Relaxed structures from a DFT study of C on In's site at the P core of the 90° Shockley partial in InP (F-43m)

They can include metastable forms and reference structures, such as a clean host or a free molecule. Learned potentials proposed many of the starting structures, and made any amorphous part.

The defect in the dipole's cell (CIn287P288, charge -1), relaxed in r2SCAN:
576
Lattice="20.4103 -20.5032 0.021 22.9027 20.5032 -0.0398 0 0 16.707" pbc="T T T"
P 21.197 -17.526 0.023
In 23.594 -16.669 0.021
P 16.251 -14.109 0.018
P 23.489 -14.112 0.01
In 18.671 -13.251 0.018
P 11.416 -10.657 0.027
P 18.667 -10.685 0.01
In 21.082 -9.827 0.005
P 21.146 -7.264 0.001
In 30.643 -6.557 0.002
In 8.948 -6.362 0.025
P 8.846 -3.807 0.026
In 3.939 -2.978 0.02
In 39.955 -2.957 0.023
P 39.409 -0.431 -0.014
In 1.057 0.42 0.019
In 8.175 0.401 0.047
In 39.218 3.823 -0.02
In 17.387 3.891 -0.01
P 31.891 6.345 0.021
P 17.446 6.436 -0.003
P 24.612 6.418 -0.013
In 19.837 7.281 -0.012
In 27.039 7.258 -0.011
In 34.299 7.257 -0.011
P 19.837 9.835 -0.001
P 27.056 9.824 -0.007
In 15.033 10.606 0.028
In 22.234 10.696 -0.011
In 29.477 10.686 0.012
P 22.166 13.256 -0.008
P 29.435 13.251 -0.006
In 17.339 14.073 0.02
In 24.573 14.107 -0.014
P 24.427 16.664 -0.021
P 37.591 -3.863 0.079
In 33.02 -3.209 0.087
P 3.491 -0.443 0.08
In 36.877 0.387 0.08
P 14.979 13.157 0.084
In 14.563 0.585 0.198
In 12.067 0.586 1.465
P 12.76 -3.714 1.934
In 12.674 -6.294 2.036
P 30.432 -0.561 1.961
In 25.463 0.438 1.993
In 40.735 0.441 2.027
P 11.428 3.03 2.014
In 28.204 3.812 2.044
In 6.744 3.886 2.04
In 13.791 3.932 2.046
In 9.058 7.267 2.027
P 22.758 20.062 2.046
P 17.582 -17.505 2.099
In 19.997 -16.657 2.106
P 19.896 -14.099 2.102
P 27.073 -14.07 2.068
In 15.033 -13.249 2.11
In 22.303 -13.247 2.097
P 15.041 -10.67 2.1
P 22.278 -10.688 2.091
P 29.442 -10.695 2.069
In 31.856 -9.918 2.082
In 10.214 -9.761 2.121
In 17.467 -9.815 2.1
In 24.677 -9.824 2.089
P 31.83 -7.384 2.083
P 24.724 -7.268 2.082
P 10.23 -7.17 2.111
P 17.528 -7.248 2.101
In 19.957 -6.398 2.09
In 27.125 -6.419 2.078
P 27.262 -3.864 2.06
P 5.205 -3.813 2.119
P 20.128 -3.838 2.092
In 22.558 -2.962 2.07
In 29.667 -3.021 2.067
In 15.294 -2.928 2.06
P 15.93 -0.442 2.12
P 23.006 -0.425 2.057
In 4.754 0.426 2.143
In 18.311 0.419 2.104
P 33.128 2.842 2.113
P 4.378 2.974 2.083
P 18.522 2.978 2.077
P 25.739 2.992 2.053
In 35.568 3.759 2.089
In 20.916 3.85 2.076
P 21.013 6.41 2.077
P 28.259 6.385 2.071
P 35.52 6.352 2.074
P 13.841 6.466 2.076
In 30.702 7.215 2.116
In 16.247 7.252 2.086
In 23.416 7.278 2.076
P 16.243 9.799 2.106
P 23.435 9.84 2.079
P 30.71 9.81 2.096
In 18.627 10.672 2.084
In 25.849 10.696 2.08
P 18.562 13.228 2.09
P 25.801 13.26 2.078
In 20.947 14.103 2.076
In 28.219 14.13 2.084
P 20.79 16.66 2.062
In 23.182 17.521 2.058
In 34.175 -6.456 2.172
In 36.403 -2.966 2.173
In 7.633 -2.914 2.151
P 35.786 -0.469 2.235
In 33.118 0.246 2.17
P 34.066 -3.893 2.285
P 7.213 -0.377 2.261
P 12.327 -0.417 3.864
In 29.067 0.373 3.932
P 30.649 -4.082 4.148
In 26.132 -2.97 4.137
In 11.646 -2.883 4.094
P 26.613 -0.441 4.088
In 37.229 0.467 4.116
P 29.411 2.918 4.138
P 14.931 2.966 4.118
In 10.263 3.928 4.112
In 24.532 3.853 4.141
P 10.253 6.47 4.117
P 24.408 16.655 4.149
P 21.201 -17.518 4.195
In 23.605 -16.668 4.194
P 16.286 -14.078 4.195
P 23.495 -14.112 4.185
In 25.89 -13.259 4.174
In 18.701 -13.233 4.192
P 11.42 -10.677 4.201
P 18.682 -10.673 4.185
P 25.848 -10.707 4.172
In 28.245 -9.881 4.162
In 13.833 -9.764 4.181
In 21.094 -9.822 4.18
P 21.152 -7.264 4.175
P 28.246 -7.341 4.166
P 13.864 -7.177 4.158
In 30.654 -6.596 4.176
In 16.318 -6.362 4.186
In 23.557 -6.393 4.167
In 9.025 -6.232 4.201
P 37.668 -3.879 4.19
P 16.45 -3.798 4.191
P 23.722 -3.837 4.157
P 9.058 -3.623 4.21
In 3.912 -2.985 4.193
In 18.924 -2.964 4.175
P 3.495 -0.444 4.182
P 19.405 -0.434 4.232
P 39.654 -0.422 4.159
In 1.079 0.431 4.155
In 14.732 0.394 4.197
In 21.843 0.434 4.175
P 22.11 2.989 4.158
P 36.875 3.008 4.181
P 7.869 3.1 4.151
In 31.922 3.646 4.238
In 17.322 3.821 4.157
In 39.291 3.867 4.162
P 31.91 6.271 4.203
P 17.415 6.38 4.169
P 24.626 6.419 4.157
In 19.808 7.25 4.162
In 34.31 7.233 4.168
In 12.653 7.275 4.164
In 27.051 7.272 4.153
P 12.639 9.814 4.167
P 19.823 9.809 4.165
P 27.081 9.847 4.163
In 15.034 10.641 4.18
In 22.218 10.682 4.165
In 29.506 10.729 4.169
P 14.996 13.189 4.201
P 22.156 13.242 4.162
P 29.502 13.316 4.165
In 17.369 14.073 4.178
In 24.56 14.099 4.161
In 19.614 17.534 4.159
In 8.338 0.579 4.393
In 32.915 -3.077 4.453
P 32.35 -0.611 5.058
In 10.833 0.578 5.655
P 30.291 -0.631 5.936
P 27.215 -3.888 6.245
In 29.609 -3.102 6.21
In 22.564 -2.966 6.247
P 36.216 -0.475 6.228
P 23.044 -0.434 6.246
In 25.48 0.446 6.204
In 40.866 0.455 6.233
P 11.429 3.027 6.176
P 18.502 2.972 6.247
P 25.73 2.998 6.233
In 13.822 3.844 6.22
In 20.908 3.838 6.24
In 28.18 3.825 6.205
P 13.835 6.401 6.232
P 21.006 6.402 6.249
P 28.254 6.394 6.241
In 9.059 7.265 6.218
In 23.411 7.267 6.242
In 25.841 10.684 6.248
P 18.577 13.203 6.249
P 25.786 13.248 6.249
In 28.203 14.112 6.242
P 20.819 16.651 6.245
In 23.207 17.521 6.249
P 22.872 20.074 6.245
P 17.6 -17.501 6.301
In 20.013 -16.653 6.295
P 19.903 -14.095 6.285
P 27.073 -14.074 6.277
In 15.072 -13.214 6.283
In 22.31 -13.247 6.277
P 22.28 -10.688 6.271
P 29.445 -10.69 6.254
P 15.055 -10.645 6.267
In 31.849 -9.886 6.278
In 10.215 -9.765 6.284
In 17.482 -9.807 6.272
In 24.678 -9.826 6.258
P 24.715 -7.272 6.258
P 31.848 -7.348 6.282
P 10.228 -7.174 6.285
P 17.54 -7.246 6.261
In 34.237 -6.526 6.333
In 19.965 -6.396 6.261
In 27.117 -6.44 6.253
In 12.671 -6.295 6.271
P 5.176 -3.837 6.275
P 20.135 -3.841 6.252
P 12.747 -3.71 6.277
In 36.524 -3.022 6.288
In 7.594 -2.918 6.274
In 15.262 -2.913 6.302
P 6.961 -0.431 6.327
In 4.582 0.419 6.316
In 18.16 0.424 6.308
P 4.361 2.98 6.273
In 6.74 3.878 6.265
In 35.653 3.852 6.295
P 35.56 6.415 6.268
In 16.228 7.243 6.25
In 30.693 7.229 6.257
P 16.234 9.795 6.259
P 23.428 9.831 6.252
P 30.707 9.818 6.255
In 18.627 10.651 6.253
In 20.959 14.094 6.255
P 34.211 -3.989 6.418
P 15.691 -0.378 6.417
P 33.25 2.911 6.398
In 33.892 0.426 6.777
P 10.558 -0.436 8.039
In 29.23 0.418 8.177
P 25.868 -10.657 8.349
In 28.272 -9.825 8.338
P 28.303 -7.271 8.342
P 13.9 -7.22 8.335
In 23.557 -6.391 8.348
P 30.789 -3.877 8.332
P 16.506 -3.836 8.347
P 23.722 -3.83 8.342
In 18.957 -2.98 8.348
In 26.134 -2.951 8.328
In 11.265 -2.903 8.266
P 19.425 -0.449 8.341
P 26.724 -0.433 8.26
P 39.76 -0.448 8.349
In 21.847 0.437 8.322
In 37.386 0.428 8.264
P 7.923 2.977 8.331
P 22.097 2.991 8.332
P 29.419 2.969 8.293
P 15.009 3.096 8.33
In 10.287 3.881 8.276
In 17.387 3.892 8.337
In 24.52 3.855 8.32
P 10.248 6.429 8.299
P 17.446 6.437 8.336
P 24.61 6.416 8.334
In 12.651 7.232 8.318
In 19.836 7.282 8.34
In 27.036 7.256 8.331
P 12.644 9.774 8.327
P 19.834 9.836 8.348
P 27.052 9.823 8.339
In 22.232 10.695 8.344
In 29.471 10.688 8.338
P 29.429 13.254 8.336
In 17.39 14.017 8.345
In 24.572 14.106 8.345
P 24.427 16.663 8.348
In 19.639 17.5 8.348
P 21.2 -17.52 8.393
In 23.599 -16.662 8.383
P 16.279 -14.08 8.381
P 23.502 -14.101 8.368
In 18.697 -13.233 8.375
In 25.886 -13.207 8.351
P 11.418 -10.657 8.382
P 18.677 -10.67 8.366
In 13.844 -9.792 8.362
In 21.092 -9.818 8.359
P 21.147 -7.257 8.356
In 8.943 -6.36 8.374
In 16.343 -6.389 8.354
In 30.703 -6.441 8.354
P 37.704 -3.941 8.353
P 8.839 -3.805 8.377
In 3.939 -2.98 8.382
In 1.079 0.428 8.424
In 8.162 0.401 8.402
P 36.88 2.954 8.384
In 31.89 3.782 8.413
In 39.288 3.863 8.363
P 31.892 6.365 8.368
In 34.312 7.259 8.356
In 15.041 10.599 8.357
P 15.013 13.143 8.393
P 22.165 13.255 8.351
P 3.506 -0.442 8.455
In 14.563 0.581 8.548
In 33.19 -3.1 8.565
P 33.964 -0.648 9.209
In 12.064 0.583 9.813
P 35.988 -0.657 10.136
P 12.761 -3.71 10.285
P 27.072 -14.069 10.425
P 22.282 -10.686 10.445
P 29.439 -10.693 10.424
In 31.85 -9.921 10.428
In 24.681 -9.82 10.44
P 31.836 -7.383 10.426
P 24.728 -7.263 10.434
In 19.954 -6.398 10.446
In 27.128 -6.412 10.425
In 12.675 -6.288 10.389
P 27.255 -3.853 10.417
P 20.127 -3.838 10.448
In 22.556 -2.958 10.429
In 29.655 -3.023 10.414
In 15.296 -2.924 10.413
P 30.162 -0.49 10.372
P 23.026 -0.423 10.416
In 25.491 0.442 10.364
P 4.378 2.974 10.445
P 11.428 3.026 10.363
P 18.523 2.983 10.427
P 25.733 2.996 10.403
In 28.19 3.816 10.414
In 6.744 3.887 10.396
In 13.792 3.926 10.395
In 20.918 3.853 10.427
P 35.506 6.333 10.44
P 21.011 6.414 10.432
P 28.251 6.391 10.416
P 13.844 6.459 10.423
In 16.252 7.239 10.43
In 9.056 7.268 10.38
In 23.418 7.276 10.429
In 30.672 7.273 10.444
P 16.25 9.782 10.44
P 23.432 9.84 10.436
P 30.7 9.852 10.431
In 18.632 10.66 10.444
In 25.848 10.693 10.433
P 25.797 13.258 10.437
In 20.954 14.093 10.447
In 28.216 14.126 10.436
In 23.191 17.516 10.441
P 17.593 -17.51 10.497
In 20.007 -16.656 10.484
P 19.898 -14.099 10.464
In 15.023 -13.259 10.47
In 22.305 -13.245 10.455
P 15.037 -10.677 10.458
In 17.464 -9.82 10.456
In 10.214 -9.747 10.471
P 17.527 -7.251 10.457
P 10.23 -7.159 10.46
In 34.228 -6.603 10.524
P 5.201 -3.816 10.48
In 36.53 -3.163 10.451
In 7.629 -2.916 10.508
P 15.935 -0.439 10.47
In 4.751 0.425 10.521
In 18.317 0.422 10.453
In 40.753 0.439 10.511
In 35.541 3.731 10.465
P 18.57 13.215 10.456
P 20.801 16.651 10.46
P 22.771 20.059 10.464
P 7.21 -0.379 10.623
P 33.029 2.962 10.59
P 34.197 -4.071 10.652
In 32.476 0.484 10.924
P 12.332 -0.416 12.213
In 11.649 -2.88 12.447
P 23.493 -14.111 12.542
In 18.669 -13.261 12.547
In 25.889 -13.257 12.529
P 18.668 -10.696 12.539
P 25.847 -10.703 12.526
In 28.244 -9.876 12.515
In 13.835 -9.755 12.536
In 21.082 -9.834 12.533
P 21.148 -7.273 12.527
P 28.248 -7.331 12.515
P 13.867 -7.17 12.511
In 30.659 -6.593 12.516
In 16.32 -6.359 12.541
In 23.553 -6.396 12.519
P 30.657 -4.06 12.488
P 16.451 -3.795 12.545
P 23.72 -3.839 12.513
In 18.924 -2.961 12.53
In 26.128 -2.964 12.506
P 26.591 -0.43 12.503
P 39.37 -0.44 12.515
In 14.735 0.396 12.547
In 21.846 0.435 12.526
In 29.025 0.42 12.461
In 36.8 0.379 12.456
P 14.934 2.968 12.47
P 22.107 2.99 12.51
P 29.39 2.969 12.516
P 7.871 3.093 12.503
In 17.325 3.823 12.509
In 39.221 3.808 12.529
In 10.265 3.919 12.462
In 24.53 3.852 12.5
P 17.414 6.383 12.525
P 24.629 6.418 12.51
P 10.251 6.46 12.466
In 12.651 7.257 12.511
In 19.808 7.252 12.522
In 27.055 7.271 12.514
In 34.303 7.263 12.531
P 12.637 9.794 12.508
P 19.819 9.813 12.535
P 27.082 9.846 12.516
In 15.052 10.56 12.537
In 22.218 10.681 12.527
In 29.503 10.739 12.525
P 22.152 13.242 12.538
P 29.504 13.322 12.518
In 24.559 14.095 12.526
P 24.403 16.652 12.532
P 21.21 -17.523 12.567
In 23.61 -16.667 12.556
P 16.248 -14.125 12.554
P 11.422 -10.653 12.552
In 9.027 -6.228 12.554
P 37.655 -3.902 12.595
P 9.062 -3.621 12.562
In 3.909 -2.991 12.561
In 39.996 -2.956 12.556
P 3.483 -0.45 12.562
P 19.405 -0.431 12.584
In 1.062 0.423 12.571
P 36.777 2.939 12.567
P 31.864 6.432 12.55
P 15.025 13.095 12.569
In 17.372 14.036 12.553
In 32.993 -3.233 12.719
In 8.349 0.574 12.747
In 31.868 3.869 12.719
P 32.576 -0.658 13.451
In 10.842 0.577 14.009
P 30.471 -0.601 14.365
P 11.432 3.027 14.53
P 17.569 -17.522 14.648
In 19.988 -16.669 14.645
P 19.883 -14.11 14.637
P 27.066 -14.084 14.629
In 22.292 -13.255 14.629
In 15.031 -13.242 14.636
P 15.044 -10.665 14.617
P 22.271 -10.694 14.623
P 29.428 -10.715 14.604
In 31.835 -9.935 14.619
In 10.217 -9.753 14.641
In 17.469 -9.82 14.624
In 24.671 -9.825 14.609
P 31.81 -7.402 14.623
P 17.536 -7.257 14.613
P 24.718 -7.268 14.608
P 10.231 -7.165 14.64
In 19.962 -6.403 14.615
In 27.12 -6.423 14.603
In 12.674 -6.291 14.624
P 27.246 -3.864 14.593
P 5.187 -3.843 14.633
P 20.132 -3.847 14.606
P 12.749 -3.706 14.63
In 29.655 -3.071 14.572
In 22.561 -2.971 14.606
In 7.602 -2.921 14.629
P 35.549 -0.547 14.626
P 23.021 -0.436 14.61
In 40.643 0.419 14.605
In 25.448 0.451 14.604
P 33.085 2.753 14.633
P 4.369 2.974 14.627
P 18.5 2.975 14.603
P 25.714 3.002 14.599
In 13.825 3.842 14.574
In 20.908 3.838 14.596
In 28.163 3.83 14.594
In 35.396 3.791 14.626
In 6.745 3.871 14.618
P 13.836 6.399 14.586
P 21.008 6.401 14.605
P 28.251 6.403 14.609
P 35.524 6.38 14.61
In 9.053 7.245 14.568
In 16.232 7.232 14.617
In 23.415 7.264 14.599
P 16.235 9.783 14.643
P 23.433 9.827 14.608
P 30.7 9.856 14.624
In 18.62 10.662 14.625
In 25.848 10.68 14.606
P 18.556 13.222 14.649
P 25.794 13.242 14.606
In 20.94 14.11 14.622
In 28.21 14.106 14.603
P 20.772 16.672 14.629
In 23.169 17.532 14.615
P 22.72 20.073 14.602
In 34.219 -6.679 14.679
P 34.138 -4.148 14.748
In 36.403 -3.127 14.669
In 15.263 -2.91 14.656
P 6.974 -0.434 14.682
In 4.599 0.416 14.671
In 18.156 0.427 14.658
In 30.679 7.278 14.655
C 33.752 -0.531 14.833
P 15.688 -0.375 14.77
P 32.827 -0.654 16.339
P 10.569 -0.436 16.392
In 11.27 -2.903 16.621
P 26.735 -0.431 16.626
In 29.286 0.393 16.613
In 10.291 3.88 16.631
In 25.873 -13.226 16.702
P 25.842 -10.681 16.701
In 28.245 -9.871 16.691
In 13.841 -9.794 16.71
P 28.244 -7.328 16.693
P 13.899 -7.222 16.687
In 16.342 -6.392 16.706
In 23.557 -6.395 16.701
P 30.66 -4.03 16.683
P 16.503 -3.838 16.7
P 23.732 -3.835 16.693
In 18.954 -2.983 16.7
In 26.145 -2.946 16.683
P 19.407 -0.451 16.695
In 21.822 0.438 16.678
P 7.928 2.976 16.685
P 22.093 2.99 16.689
P 29.429 2.954 16.654
P 36.786 2.953 16.669
P 15.009 3.099 16.687
In 31.932 3.74 16.651
In 24.514 3.859 16.687
P 10.249 6.427 16.652
In 12.652 7.23 16.673
P 12.638 9.772 16.682
